| Compound | Symmetry | Functional | Result |
|---|---|---|---|
| Ni2PtCu | Cmmm | r2SCAN meta-GGA | unscreened plasma frequency 5.78 eV; root-mean-square Fermi velocity 4.27 ×10⁵ m/s; product of resistivity and mean free path 7.35 ×10⁻¹⁶ Ω m²; ħω_p,min 5.31 eV; largest principal plasma frequency 6.57 eV; figure of merit ρλ along the optimal transport axis 5.87 ×10⁻¹⁶ Ω m² |
| Ca₇N₂Sn₃ | Cmmm | r2SCAN meta-GGA | unscreened plasma frequency 1.41 eV; root-mean-square Fermi velocity 4.94 ×10⁵ m/s; product of resistivity and mean free path 130 ×10⁻¹⁶ Ω m²; ħω_p,min 0.53 eV; largest principal plasma frequency 1.90 eV; figure of merit ρλ along the optimal transport axis 73.5 ×10⁻¹⁶ Ω m² |
| Bi₂Pd₆Si | Immm | r2SCAN meta-GGA | unscreened plasma frequency 4.68 eV; root-mean-square Fermi velocity 6.77 ×10⁵ m/s; product of resistivity and mean free path 16.5 ×10⁻¹⁶ Ω m²; ħω_p,min 3.64 eV; largest principal plasma frequency 5.96 eV; figure of merit ρλ along the optimal transport axis 10.9 ×10⁻¹⁶ Ω m² |
| BiC₂SnZr₄ | P6̄m2 | r2SCAN meta-GGA | unscreened plasma frequency 5.08 eV; root-mean-square Fermi velocity 6.46 ×10⁵ m/s; product of resistivity and mean free path 12.8 ×10⁻¹⁶ Ω m²; ħω_p,min 2.41 eV; largest principal plasma frequency 5.98 eV; figure of merit ρλ along the optimal transport axis 9.36 ×10⁻¹⁶ Ω m² |
| Sc6Ru5Ag | Immm | r2SCAN meta-GGA | unscreened plasma frequency 5.15 eV; root-mean-square Fermi velocity 5.78 ×10⁵ m/s; product of resistivity and mean free path 11.4 ×10⁻¹⁶ Ω m²; ħω_p,min 5.08 eV; largest principal plasma frequency 5.30 eV; figure of merit ρλ along the optimal transport axis 11.3 ×10⁻¹⁶ Ω m² |
| YIrB4 | I4/mmm | r2SCAN meta-GGA | unscreened plasma frequency 2.16 eV; root-mean-square Fermi velocity 3.69 ×10⁵ m/s; product of resistivity and mean free path 41.6 ×10⁻¹⁶ Ω m²; ħω_p,min 2.14 eV; largest principal plasma frequency 2.17 eV; figure of merit ρλ along the optimal transport axis 40.6 ×10⁻¹⁶ Ω m² |
| Co₄NiPt | Pmmm | r2SCAN meta-GGA | unscreened plasma frequency 6.28 eV; root-mean-square Fermi velocity 4.38 ×10⁵ m/s; product of resistivity and mean free path 7.44 ×10⁻¹⁶ Ω m²; ħω_p,min 5.99 eV; largest principal plasma frequency 6.70 eV; figure of merit ρλ along the optimal transport axis 6.22 ×10⁻¹⁶ Ω m² |
| AgCa₈N₄ | I4/m | r2SCAN meta-GGA | unscreened plasma frequency 1.72 eV; root-mean-square Fermi velocity 3.25 ×10⁵ m/s; product of resistivity and mean free path 56.1 ×10⁻¹⁶ Ω m²; ħω_p,min 0.69 eV; largest principal plasma frequency 2.81 eV; figure of merit ρλ along the optimal transport axis 20.9 ×10⁻¹⁶ Ω m² |
| Cs3As2 | C2/c | r2SCAN+rVV10 | unscreened plasma frequency 0.82 eV; root-mean-square Fermi velocity 1.56 ×10⁵ m/s; product of resistivity and mean free path 121 ×10⁻¹⁶ Ω m²; ħω_p,min 0.64 eV; largest principal plasma frequency 1.08 eV; figure of merit ρλ along the optimal transport axis 76.7 ×10⁻¹⁶ Ω m² |
| Co₂Fe | P3̄m1 | r2SCAN meta-GGA | unscreened plasma frequency 7.18 eV; root-mean-square Fermi velocity 5.29 ×10⁵ m/s; product of resistivity and mean free path 7.02 ×10⁻¹⁶ Ω m²; ħω_p,min 7.17 eV; largest principal plasma frequency 7.20 eV; figure of merit ρλ along the optimal transport axis 6.94 ×10⁻¹⁶ Ω m² |
| Pd4SnTe | Cmcm | r2SCAN meta-GGA | unscreened plasma frequency 3.42 eV; root-mean-square Fermi velocity 5.08 ×10⁵ m/s; product of resistivity and mean free path 22.9 ×10⁻¹⁶ Ω m²; ħω_p,min 3.25 eV; largest principal plasma frequency 3.61 eV; figure of merit ρλ along the optimal transport axis 21.9 ×10⁻¹⁶ Ω m² |
| HfNiTe | Cmcm | r2SCAN+rVV10 | unscreened plasma frequency 4.36 eV; root-mean-square Fermi velocity 5.59 ×10⁵ m/s; product of resistivity and mean free path 15.8 ×10⁻¹⁶ Ω m²; ħω_p,min 0.78 eV; largest principal plasma frequency 7.20 eV; figure of merit ρλ along the optimal transport axis 6.21 ×10⁻¹⁶ Ω m² |
| Ni₂SnTe | P6̄m2 | r2SCAN meta-GGA | unscreened plasma frequency 4.72 eV; root-mean-square Fermi velocity 5.94 ×10⁵ m/s; product of resistivity and mean free path 14.4 ×10⁻¹⁶ Ω m²; ħω_p,min 4.01 eV; largest principal plasma frequency 5.04 eV; figure of merit ρλ along the optimal transport axis 12.8 ×10⁻¹⁶ Ω m² |
| F₆GaIn₂ | C2/m | r2SCAN meta-GGA | unscreened plasma frequency 3.02 eV; root-mean-square Fermi velocity 9.53 ×10⁵ m/s; product of resistivity and mean free path 51.3 ×10⁻¹⁶ Ω m²; ħω_p,min 0.42 eV; largest principal plasma frequency 5.18 eV; figure of merit ρλ along the optimal transport axis 17.4 ×10⁻¹⁶ Ω m² |
| BiPdSb | P2₁3 | r2SCAN meta-GGA | unscreened plasma frequency 3.23 eV; root-mean-square Fermi velocity 5.40 ×10⁵ m/s; product of resistivity and mean free path 27.5 ×10⁻¹⁶ Ω m² |
| Cu₃SiSr | P4/nmm | r2SCAN meta-GGA | unscreened plasma frequency 5.22 eV; root-mean-square Fermi velocity 5.92 ×10⁵ m/s; product of resistivity and mean free path 11.8 ×10⁻¹⁶ Ω m²; ħω_p,min 4.60 eV; largest principal plasma frequency 6.28 eV; figure of merit ρλ along the optimal transport axis 9.05 ×10⁻¹⁶ Ω m² |
| Ga₃PdSc₃ | C2/m | r2SCAN meta-GGA | unscreened plasma frequency 2.80 eV; root-mean-square Fermi velocity 3.48 ×10⁵ m/s; product of resistivity and mean free path 23.5 ×10⁻¹⁶ Ω m²; ħω_p,min 1.76 eV; largest principal plasma frequency 3.83 eV; figure of merit ρλ along the optimal transport axis 13.5 ×10⁻¹⁶ Ω m² |
| VCr4Al | F-43m | r2SCAN meta-GGA | unscreened plasma frequency 4.05 eV; root-mean-square Fermi velocity 4.24 ×10⁵ m/s; product of resistivity and mean free path 14.1 ×10⁻¹⁶ Ω m² |
| La₂Rh₃Sn₄Zn | P4̄m2 | r2SCAN meta-GGA | unscreened plasma frequency 3.95 eV; root-mean-square Fermi velocity 4.76 ×10⁵ m/s; product of resistivity and mean free path 16.2 ×10⁻¹⁶ Ω m²; ħω_p,min 2.51 eV; largest principal plasma frequency 4.50 eV; figure of merit ρλ along the optimal transport axis 13.1 ×10⁻¹⁶ Ω m² |
| CN₂OY₄ | I4/mmm | r2SCAN meta-GGA | unscreened plasma frequency 0.80 eV; root-mean-square Fermi velocity 4.21 ×10⁵ m/s; product of resistivity and mean free path 334 ×10⁻¹⁶ Ω m²; ħω_p,min 0.72 eV; largest principal plasma frequency 0.83 eV; figure of merit ρλ along the optimal transport axis 319 ×10⁻¹⁶ Ω m² |
| Y6BeBr10 | P-1 | r2SCAN+rVV10 | unscreened plasma frequency 1.57 eV; root-mean-square Fermi velocity 2.53 ×10⁵ m/s; product of resistivity and mean free path 54.5 ×10⁻¹⁶ Ω m²; ħω_p,min 1.11 eV; largest principal plasma frequency 1.94 eV; figure of merit ρλ along the optimal transport axis 36.8 ×10⁻¹⁶ Ω m² |
| rock salt lanthanum monoxide | Fm3̄m | r2SCAN meta-GGA | unscreened plasma frequency 6.75 eV; root-mean-square Fermi velocity 7.60 ×10⁵ m/s; product of resistivity and mean free path 8.77 ×10⁻¹⁶ Ω m² |
| Y2Pd3Zn5 | C2/c | r2SCAN meta-GGA | unscreened plasma frequency 2.89 eV; root-mean-square Fermi velocity 3.88 ×10⁵ m/s; product of resistivity and mean free path 24.5 ×10⁻¹⁶ Ω m²; ħω_p,min 2.58 eV; largest principal plasma frequency 3.33 eV; figure of merit ρλ along the optimal transport axis 19.2 ×10⁻¹⁶ Ω m² |
| Ru₄Ti₃Zn | R3̄m | r2SCAN meta-GGA | unscreened plasma frequency 4.30 eV; root-mean-square Fermi velocity 4.15 ×10⁵ m/s; product of resistivity and mean free path 12.7 ×10⁻¹⁶ Ω m²; ħω_p,min 4.16 eV; largest principal plasma frequency 4.37 eV; figure of merit ρλ along the optimal transport axis 12.6 ×10⁻¹⁶ Ω m² |